ZnTiF6 [#148] / r²SCAN / magnetic moment: 0.00 μB per atom
ScCo2Al [Fm-3m] / PBE / magnetic moment: 0.00 μB per atom
LiRhGa2 [Fm-3m] / r²SCAN / magnetic moment: 0.00 μB per atom
FeZrI [#164] / r2SCAN+rVV10 (remark: the magnetic order is undecided) / magnetic moment: 0.34 μB per atom
Hg11Ga4P4Cl16 [#12] / r2SCAN+rVV10 / magnetic moment: 0.00 μB per atom
Ba2FeMoO6 [#123] / r²SCAN (remark: the magnetic order is undecided) / magnetic moment: 0.40 μB per atom; vs lab value: Ba2FeMoO6 (double perovskite, Fm-3m): saturation moment per atom = 0.3 μB (polycrystal, high-field value, low temperature, SQUID magnetometry)
CeCuF6 [#12] / r2SCAN+rVV10 / magnetic moment: 0.00 μB per atom
Sr2HfGeO6 [#87] / r2SCANh / magnetic moment: 0.00 μB per atom
BeGa2O4 [Fd-3m] / r²SCAN / magnetic moment: 0.00 μB per atom
CsCuS2 [#63] / PBE / magnetic moment: 0.00 μB per atom
(HClO)(Cl2)·H2O [#8] / rev-vdW-DF2 / magnetic moment: 0.00 μB per atom
Cs2TeO3 [#150] / HSE06 / magnetic moment: 0.00 μB per atom